Q: What does r2SCAN+rVV10 give for trigonal Sb₄SiTe₇ in No. 164?
A: The bulk modulus is 34 GPa.

Task: estimate the DFT (r2SCAN) result for hexagonal MnCu₆Al in No. 187.
Answer: bulk modulus 145 GPa

Q: What does DFT (r2SCAN) give for tetragonal BaCoGa₆ in No. 123?
A: The bulk modulus is 67 GPa.

Q: What does DFT (r2SCAN) give for CuMgIn4S8 in R3m?
A: The bulk modulus is 75 GPa.

Task: estimate the DFT (r2SCAN) result for ZrRu2P2 in I4/mmm.
Answer: bulk modulus 226 GPa

Q: What does DFT (r2SCAN) give for tetragonal La₂Rh₄ZnSi₃ in No. 115?
A: The bulk modulus is 146 GPa.

Task: estimate the DFT (r2SCAN) result for Sc6HfS8 in Fm-3m.
Answer: bulk modulus 95 GPa

Q: What does r2SCAN+rVV10 give for CH2N4 in P1?
A: The bulk modulus is 19 GPa.

Task: estimate the DFT (r2SCAN) result for cubic double perovskite Rb₂NaBiF₆.
Answer: bulk modulus 39 GPa

Q: What does DFT (r2SCAN) give for monoclinic NaYb(BH₄)₄ in No. 15?
A: The bulk modulus is 8 GPa.

Task: estimate the DFT (r2SCAN) result for hexagonal Zr₃Ni₂PdZn₃ in No. 189.
Answer: bulk modulus 143 GPa

Task: estimate the DFT (r2SCAN) result for hexagonal Mg₂IrGa₃ in No. 194.
Answer: bulk modulus 109 GPa